DFT (LDA) gives Cd3 Hg6 Se4 Te8 Zn3 (C2) (remark: doubtful: it includes the strain energy of another functional's geometry) a mixing energy relative to Hg3Zn3Se2Te4 and Hg3Cd3Se2Te4 in the Pmm2 structure of -2.519 meV atom⁻¹.